Within harmonic transition-state theory on RPBE//rev-vdW-DF2, the surface reaction SiFI2* → SiI2* + F* over ZrSi2(021), Si-terminated, axes c < a < b is found to have a log10 of the forward rate constant in s⁻¹ (200 °C) of 3.5, a log10 of the forward rate constant in s⁻¹ (300 °C) of 5.0, a log10 of the forward rate constant in s⁻¹ (400 °C) of 6.1 and a log10 of the backward rate constant in s⁻¹ (300 °C, per site at unit coverages) of 2.6.
the reaction [CH3][N]1[Si]2[N]([CH3])[C]12[CH3]* → cyclo[C(CH3)N(CH3)SiN(CH3)]* on Ru(10-11) was studied in harmonic transition-state theory on r2SCAN+rVV10//rev-vdW-DF2 (remark: the same calculation in rev-vdW-DF2 missed its lab check on barriers; a bond is so stretched that an adsorbate may be little more than its pieces; further bonds break past the saddle), where its log10 of the forward rate constant in s⁻¹ (200 °C) equals 11.3, its log10 of the forward rate constant in s⁻¹ (300 °C) equals 11.6 and its log10 of the forward rate constant in s⁻¹ (400 °C) equals 11.8.
Within harmonic transition-state theory on RPBE//rev-vdW-DF2, the reaction RuCl4* → RuCl3* + Cl* on Al-terminated RuAl(100) precovered with 5.6 Cl per nm² (1.07 nm² cell) (remark: the barrier may be too high, as the path starts above the reactants' lowest state; the layer rearranges into a higher form than its reference, and a lower one may exist; the search may have missed a lower arrangement of the layer; may be too fast, as any rise to the separated fragments isn't counted) is found to have a log10 of the forward rate constant in s⁻¹ (200 °C) of 7.3, a log10 of the forward rate constant in s⁻¹ (300 °C) of 8.4, a log10 of the forward rate constant in s⁻¹ (400 °C) of 9.2 and a log10 of the reaction probability per collision from the gas (300 °C, if the layer doesn't block it) of 0.0.
SiH2I2* → SiHI2* + H* on NiSi(111), Ni/Si termination, 1.9 OCH(CH3)CH2NMe2 per nm² precoverage (1.54 nm² cell, dmap: 1-dimethylamino-2-propoxide) was studied in harmonic transition-state theory on rev-vdW-DF2 (remark: this method missed its lab check on clean surfaces' barriers; the layer has a lower arrangement that the search missed), where its log10 of the forward rate constant in s⁻¹ (200 °C) equals 12.7, its log10 of the forward rate constant in s⁻¹ (300 °C) equals 12.8, its log10 of the forward rate constant in s⁻¹ (400 °C) equals 12.8 and its log10 of the reaction probability per collision from the gas (300 °C, if the layer doesn't block it) equals 0.0.
adsorbed NH3 + adsorbed I → adsorbed NH2 + adsorbed HI on Si-terminated Mo5Si3(110) was studied in harmonic transition-state theory on optB88-vdW//rev-vdW-DF2 (remark: the same calculation in rev-vdW-DF2 missed its lab check on barriers), where its log10 of the forward rate constant in s⁻¹ (200 °C, per site at unit coverages) equals -6.7, its log10 of the forward rate constant in s⁻¹ (300 °C, per site at unit coverages) equals -3.3, its log10 of the forward rate constant in s⁻¹ (400 °C, per site at unit coverages) equals -0.9 and its log10 of the backward rate constant in s⁻¹ (300 °C, per site at unit coverages) equals 6.6.
Within harmonic transition-state theory on r2SCAN+rVV10//rev-vdW-DF2, the reaction of adsorbed IrF with adsorbed H to give adsorbed Ir and adsorbed HF on the (100) surface of iridium (remark: the same calculation in rev-vdW-DF2 missed its lab check on barriers; the saddle is only one stage's, and another may be higher; DFT didn't follow the whole path) is found to have a log10 of the forward rate constant in s⁻¹ (200 °C, per site at unit coverages) of -3.3, a log10 of the forward rate constant in s⁻¹ (300 °C, per site at unit coverages) of -0.3, a log10 of the forward rate constant in s⁻¹ (400 °C, per site at unit coverages) of 1.8 and a log10 of the backward rate constant in s⁻¹ (300 °C, per site at unit coverages) of 12.7.
the bond scission of adsorbed RhO(CH2CHCH2) that gives Rh(CH2CHCH2)* and O* on rhodium (100) was studied in harmonic transition-state theory on r2SCAN+rVV10//rev-vdW-DF2 (remark: the same calculation in rev-vdW-DF2 missed its lab check on barriers), where its log10 of the forward rate constant in s⁻¹ (200 °C) equals 10.8, its log10 of the forward rate constant in s⁻¹ (300 °C) equals 11.3, its log10 of the forward rate constant in s⁻¹ (400 °C) equals 11.6 and its log10 of the backward rate constant in s⁻¹ (300 °C, per site at unit coverages) equals 10.3.
Within harmonic transition-state theory on rev-vdW-DF2, the reaction Si3H8* → SiH3SiH2SiH2* + H* on Si-terminated C54-TiSi2(111) precovered with 3.9 (Cp) per nm² (1.82 nm² cell) (remark: this method missed its lab check on clean surfaces' barriers; it may split as it lands; the layer has a lower arrangement that the search missed; the barrier may be too high, as the path starts above the reactants' lowest state; the barrier may be too low, as DFT didn't follow the whole path) is found to have a log10 of the forward rate constant in s⁻¹ (200 °C) of -5.7, a log10 of the forward rate constant in s⁻¹ (300 °C) of -2.7 and a log10 of the forward rate constant in s⁻¹ (400 °C) of -0.5.
decomposition of AlI3* to AlI2* + I* on Al/Co-terminated CoAl(110) preloaded with 3.3 I/nm² (surface cell area 0.91 nm²) was studied in harmonic transition-state theory on RPBE//rev-vdW-DF2 (remark: may be too fast, as any rise to the separated fragments isn't counted), where its log10 of the forward rate constant in s⁻¹ (200 °C) equals 10.1, its log10 of the forward rate constant in s⁻¹ (300 °C) equals 10.5, its log10 of the forward rate constant in s⁻¹ (400 °C) equals 10.9 and its log10 of the reaction probability per collision from the gas (300 °C, if the layer doesn't block it) equals -0.1.
Within harmonic transition-state theory on rev-vdW-DF2, the bond scission of adsorbed N2O that gives NO* and N* on platinum (111) (remark: this method missed its lab check on barriers; an earlier saddle may be higher) is found to have a log10 of the forward rate constant in s⁻¹ (200 °C) of 8.6, a log10 of the forward rate constant in s⁻¹ (300 °C) of 9.1, a log10 of the forward rate constant in s⁻¹ (400 °C) of 9.4, a log10 of the backward rate constant in s⁻¹ (300 °C, per site at unit coverages) of 1.6 and a log10 of the reaction probability per collision from the gas (300 °C) of -4.3.
Within harmonic transition-state theory on RPBE//rev-vdW-DF2, CH3CH2CH2* → CH3CH2CH* + H* on θ-CuAl2(101) (Al/Cu-terminated) is found to have a log10 of the forward rate constant in s⁻¹ (200 °C) of -0.9, a log10 of the forward rate constant in s⁻¹ (300 °C) of 1.5, a log10 of the forward rate constant in s⁻¹ (400 °C) of 3.2 and a log10 of the backward rate constant in s⁻¹ (300 °C, per site at unit coverages) of 6.9.
Within harmonic transition-state theory on rev-vdW-DF2, the reaction Al(CH3)* → Al* + CH3* on Al/Rh-terminated RhAl(110) precovered with 4.0 Cl per nm² (1.01 nm² cell) (remark: this method missed its lab check on clean surfaces' barriers; the barrier may be too high, as the path starts above the reactants' lowest state) is found to have a log10 of the forward rate constant in s⁻¹ (200 °C) of -6.6, a log10 of the forward rate constant in s⁻¹ (300 °C) of -3.3 and a log10 of the forward rate constant in s⁻¹ (400 °C) of -1.0.
the surface reaction SiCl4_ad → SiCl3_ad + Cl_ad on Si-terminated Mo3Si(110) in the presence of 8.9 coadsorbed C per nm² (surface cell area 1.35 nm²) was studied in harmonic transition-state theory on RPBE//rev-vdW-DF2 (remark: the surface itself rearranges; may include a further rebuilding of the surface; a lower path may have been missed; the reactant is unbound in this method, so this means little), where its log10 of the forward rate constant in s⁻¹ (200 °C) equals 3.2, its log10 of the forward rate constant in s⁻¹ (300 °C) equals 4.8 and its log10 of the forward rate constant in s⁻¹ (400 °C) equals 5.9.
Within harmonic transition-state theory on optB88-vdW//rev-vdW-DF2, MoI4(ads) → MoI3(ads) + I(ads) on MoSi2(112) (tetragonal, Si termination, Mo precoverage 19.4 nm⁻²) (surface cell area 1.24 nm²) (remark: the same calculation in rev-vdW-DF2 missed its lab check on clean surfaces' barriers; the surface itself rearranges; the layer rearranges into a lower form than its reference; an adsorbed state may be short-lived; it may split as it lands; the barrier may be too high, as the path starts above the reactants' lowest state; only an estimate, as no saddle converged; may be too fast, as any rise to the separated fragments isn't counted; further bonds break past the saddle) is found to have a log10 of the forward rate constant in s⁻¹ (200 °C) of 7.0, a log10 of the forward rate constant in s⁻¹ (300 °C) of 8.0 and a log10 of the forward rate constant in s⁻¹ (400 °C) of 8.7.
the reaction Cu(CH3NC(CH3)NCH2)* → Cu* + CH3NC(CH3)NCH2* on Al/Cu-terminated η2-CuAl(001) (axes b < c < a) was studied in harmonic transition-state theory on optB88-vdW//rev-vdW-DF2 (remark: the same calculation in rev-vdW-DF2 missed its lab check on barriers), where its log10 of the forward rate constant in s⁻¹ (200 °C) equals 7.3, its log10 of the forward rate constant in s⁻¹ (300 °C) equals 8.3, its log10 of the forward rate constant in s⁻¹ (400 °C) equals 9.0 and its log10 of the backward rate constant in s⁻¹ (300 °C, per site at unit coverages) equals 5.7.
the reaction Zr(N(CH3)2)3(Cp)* + H* → Zr(N(CH3)2)3* + CpH* on Al-terminated D023-ZrAl3(110) was studied in harmonic transition-state theory on optB88-vdW//rev-vdW-DF2 (remark: the same calculation in rev-vdW-DF2 missed its lab check on barriers; a lower path, on which other bonds change too, may exist; a lower minimum lies just before the saddle), where its log10 of the forward rate constant in s⁻¹ (200 °C, per site at unit coverages) equals -2.1, its log10 of the forward rate constant in s⁻¹ (300 °C, per site at unit coverages) equals 0.4 and its log10 of the forward rate constant in s⁻¹ (400 °C, per site at unit coverages) equals 2.2.
the formation of CH2CCCCH2* and H* from adsorbed CH2CCHCCH2 on (010)-oriented ScSi with Sc/Si surface termination (Miller indices for c < a < b) was studied in harmonic transition-state theory on RPBE//rev-vdW-DF2, where its log10 of the forward rate constant in s⁻¹ (200 °C) equals 1.2, its log10 of the forward rate constant in s⁻¹ (300 °C) equals 3.3, its log10 of the forward rate constant in s⁻¹ (400 °C) equals 4.8 and its log10 of the backward rate constant in s⁻¹ (300 °C, per site at unit coverages) equals 1.4.
dissociation of adsorbed AlH(CH3)2Cl into AlH(CH3)2* and Cl* on Al-terminated NiAl(100) was studied in harmonic transition-state theory on r2SCAN+rVV10//rev-vdW-DF2 (remark: the same calculation in rev-vdW-DF2 missed its lab check on barriers; a bond is so stretched that an adsorbate may be little more than its pieces), where its log10 of the forward rate constant in s⁻¹ (200 °C) equals 11.1, its log10 of the forward rate constant in s⁻¹ (300 °C) equals 11.3 and its log10 of the forward rate constant in s⁻¹ (400 °C) equals 11.4.
Within harmonic transition-state theory on r2SCAN+rVV10//rev-vdW-DF2, the reaction Ni(Me-amd)* → Ni(CH3NC(CH3)NCH2)* + H* on Al-terminated Ni2Al3(10-11) (Me-amd: N,N'-dimethylacetamidinate) (remark: the same calculation in rev-vdW-DF2 missed its lab check on barriers; the barrier may be too low, as DFT didn't follow the whole path) is found to have a log10 of the forward rate constant in s⁻¹ (200 °C) of 7.9, a log10 of the forward rate constant in s⁻¹ (300 °C) of 8.8, a log10 of the forward rate constant in s⁻¹ (400 °C) of 9.4 and a log10 of the backward rate constant in s⁻¹ (300 °C, per site at unit coverages) of 5.8.
Within harmonic transition-state theory on RPBE//rev-vdW-DF2, the elementary step SiHN(C(CH3)(NCH3))(CH3)* → SiN(C(CH3)(NCH3))(CH3)* + H* on CoSi2(110) with mixed Co/Si termination is found to have a log10 of the forward rate constant in s⁻¹ (200 °C) of 3.3, a log10 of the forward rate constant in s⁻¹ (300 °C) of 5.0, a log10 of the forward rate constant in s⁻¹ (400 °C) of 6.2 and a log10 of the backward rate constant in s⁻¹ (300 °C, per site at unit coverages) of -4.2.
Within harmonic transition-state theory on optB88-vdW//rev-vdW-DF2, the transfer of one iodine atom from AlI3* to the surface, leaving AlI2*, on Cl-modified Al3Sc(111) (Al/Sc-terminated, 8.6 preadsorbed Cl/nm²) (surface cell area 1.16 nm²) (remark: the same calculation in rev-vdW-DF2 missed its lab check on clean surfaces' barriers; the saddle has no imaginary mode on a rigid slab; may be too fast, as any rise to the separated fragments isn't counted) is found to have a log10 of the forward rate constant in s⁻¹ (200 °C) of 1.3, a log10 of the forward rate constant in s⁻¹ (300 °C) of 3.2 and a log10 of the forward rate constant in s⁻¹ (400 °C) of 4.5.
Within harmonic transition-state theory on RPBE//rev-vdW-DF2, the reaction Hf(N(CH3)2)(Cp)* → Hf(Cp)* + N(CH3)2* on Hf/N-terminated HfN(100) is found to have a log10 of the forward rate constant in s⁻¹ (200 °C) of -3.1, a log10 of the forward rate constant in s⁻¹ (300 °C) of -0.3, a log10 of the forward rate constant in s⁻¹ (400 °C) of 1.7 and a log10 of the backward rate constant in s⁻¹ (300 °C, per site at unit coverages) of 1.9.
the ring-opening step cyclo[C(CH3)(NCH3)N(CH3)SiH]* -> SiHC(CH3)(NCH3)2* on the Co(0001) surface was studied in harmonic transition-state theory on RPBE//rev-vdW-DF2 (remark: the barrier may be far too high, as the path may not begin at the reactant's lowest pose; only an estimate, as no saddle converged), where its log10 of the forward rate constant in s⁻¹ (200 °C) equals -12.4, its log10 of the forward rate constant in s⁻¹ (300 °C) equals -7.9, its log10 of the forward rate constant in s⁻¹ (400 °C) equals -4.7 and its log10 of the backward rate constant in s⁻¹ (300 °C) equals 1.9.
Within harmonic transition-state theory on optB88-vdW//rev-vdW-DF2, *CH3CH(CH3)OH → *CH3CH(CH2)OH + *H on (CH3)3CN*-precovered Mo(110), 2.9 (CH3)3CN* nm⁻² (surface cell area 1.75 nm²) (remark: the same calculation in rev-vdW-DF2 missed its lab check on clean surfaces' barriers; may be too fast, as any rise to the separated fragments isn't counted) is found to have a log10 of the forward rate constant in s⁻¹ (200 °C) of 3.8, a log10 of the forward rate constant in s⁻¹ (300 °C) of 5.2, a log10 of the forward rate constant in s⁻¹ (400 °C) of 6.2 and a log10 of the reaction probability per collision from the gas (300 °C, if the layer doesn't block it) of -6.7.
Within harmonic transition-state theory on rev-vdW-DF2, the reaction Rh(CH2CHCH2)(CO)2* → Rh(CO)2* + CH2CHCH2* on Si-terminated MnP-type RhSi(011) (axes b < a < c) precovered with 7.6 I per nm² (surface cell area 1.58 nm²) (remark: this method missed its lab check on clean surfaces' barriers; an adsorbed state may be short-lived; the surface itself rearranges; the layer rearranges into a higher form than its reference, and a lower one may exist; only an estimate, as no saddle converged; may be too fast, as any rise to the separated fragments isn't counted) is found to have a log10 of the forward rate constant in s⁻¹ (200 °C) of -14.8, a log10 of the forward rate constant in s⁻¹ (300 °C) of -10.5 and a log10 of the forward rate constant in s⁻¹ (400 °C) of -7.5.
Within harmonic transition-state theory on r2SCAN+rVV10//rev-vdW-DF2, the reaction Ta(NH2)Cp2* → Ta(NH2)(Cp)* + (Cp)* on N-terminated ε-TaN(10-11) (remark: the same calculation in rev-vdW-DF2 missed its lab check on barriers) is found to have a log10 of the forward rate constant in s⁻¹ (200 °C) of 11.2, a log10 of the forward rate constant in s⁻¹ (300 °C) of 11.6, a log10 of the forward rate constant in s⁻¹ (400 °C) of 11.8 and a log10 of the backward rate constant in s⁻¹ (300 °C, per site at unit coverages) of 0.9.